DFT results

substitutional Ru–V_Ni pair diffusion along the Σ3 (111)[11̄0] symmetric tilt grain boundary in CsCl-type NiAl | DFT (PBEsol) (remark: not checked against measurements) | energy change on moving the defect from bulk NiAl to the boundary (negative if energetically favourable) -0.30 eV